{"compound": "4H-silicon carbide", "system": "Si-site vacancy complexed with As substituting for Si, h and k Si sites, moment 2 μB for q = +1 and 3 μB for q = 0, metastable structure for q = +1", "method": "DD-r2SCAN", "remark": "the same atoms are lower as another defect; may be a broken-symmetry spin state; the spin is unsure; such values missed their lab check", "vertical photoluminescence energy for electron capture at charge +1 [eV]": 2.29, "optical ionization energy (vertical) for electron detrapping from charge 0 [eV]": 2.86, "photon energy of vertical emission on hole capture at charge 0, if radiative [eV]": 0.64, "vertical optical transition energy for hole ionization at q = +1 [eV]": 1.21}
{"compound": "monoclinic hafnium oxide", "system": "Li at an interstitial site complexed with Sn substituting for Hf, spin state with total moment 1 μB for defect charge 0 and 0 μB for defect charge -1, metastable form of the defect at charge 0", "method": "HSE06", "remark": "one charge is never the lowest (negative U); the host also self-traps holes; such energies were too low in their lab check", "photon energy of vertical emission on hole capture at charge -1, if radiative [eV]": 2.85, "vertical optical transition energy for hole ionization at q = 0 [eV]": 5.15}
{"compound": "Si2N2O", "space_group": "Cmc21", "system": "O on N's site, net spin 1 μB at charge 0 and 0 μB at charge -1, in a metastable form at charge -1", "method": "DD-r2SCAN", "remark": "one charge is never the lowest (negative U); such values missed their lab check", "vertical photoluminescence energy for electron capture at charge 0 [eV]": 0.98, "optical ionization energy (vertical) for electron detrapping from charge -1 [eV]": 4.04, "photon energy of vertical emission on hole capture at charge -1, if radiative [eV]": 4.01, "vertical optical transition energy for hole ionization at q = 0 [eV]": 7.07}
{"compound": "zinc-blende GaAs", "space_group": "F-43m", "system": "Se on As's site next to interstitial H, net spin 0 μB at charge +2 and 1 μB at charge +1, in a metastable form at charge +1", "method": "DD-r2SCAN", "remark": "one charge is never the lowest (negative U); the pair isn't bound at some charges; such values missed their lab check", "vertical photoluminescence energy for electron capture at charge +2 [eV]": 0.14, "optical ionization energy (vertical) for electron detrapping from charge +1 [eV]": 0.82, "photon energy of vertical emission on hole capture at charge +1, if radiative [eV]": 0.53, "vertical optical transition energy for hole ionization at q = +2 [eV]": 1.21}
{"compound": "alpha-Al2O3", "space_group": "R-3c", "system": "Mg on Al's site next to interstitial H, net spin 2 μB at charge +2 and 1 μB at charge +1", "method": "r2SCAN", "remark": "it has rearranged away from the named sites; one charge is never the lowest (negative U); one charge would lose its carrier to a band; such energies were too low in their lab check", "vertical photoluminescence energy for electron capture at charge +2 [eV]": 6.46, "vertical optical transition energy for hole ionization at q = +2 [eV]": 0.69}
{"compound": "A-lanthanum oxide", "system": "Ti substituting for La, total magnetization (μB): 1 for q = +2, 0 for q = +1", "method": "HISS", "remark": "such values missed their lab check", "vertical photoluminescence energy for electron capture at charge +2 [eV]": 3.54}
{"compound": "HZO (HfZrO₄)", "space_group": "Pc, monoclinic", "system": "S substituting for O, O position, neighbour shell 2 Hf + 1 Zr averaging 2.11 Å, spin moment 1 μB at q = +1, 0 μB at q = 0", "method": "DD-r2SCAN", "remark": "one charge is never the lowest (negative U); the host also self-traps holes; such values missed their lab check", "photon energy of vertical emission on hole capture at charge 0, if radiative [eV]": 0.94, "vertical optical transition energy for hole ionization at q = +1 [eV]": 2.90}
{"compound": "monoclinic zirconia", "system": "C at an interstitial site, spin state with total moment 0 μB for defect charge 0 and 1 μB for defect charge -1, metastable form of the defect at charge 0", "method": "DD-r2SCAN", "remark": "one charge is never the lowest (negative U); a lower electronic state was found; such values missed their lab check", "vertical photoluminescence energy for electron capture at charge 0 [eV]": 0.56, "optical ionization energy (vertical) for electron detrapping from charge -1 [eV]": 3.54}